* ordered Ta0.5Nb0.5Mo in C2/m, no. 12: PET-OMat-S (machine-learned potential) volume 16.9 Å³/atom
* Al2SbBi in R3m: DFT-PBEsol lattice constant a 4.417 Å, lattice constant c 21.65 Å, density 5.240 g/cm³, mean distance to the nearest neighbour 2.687 Å
* NaMoC3 in Pm-3m, no. 221: PET-MAD-S 1.6 (machine-learned potential) (remark: without LO-TO splitting) highest zone-center phonon 488 cm-1
* La3Ti2N3O4 in I-4m2, -3% biaxial strain in the (001) plane: PBE0 calculated smallest direct gap 3.213 eV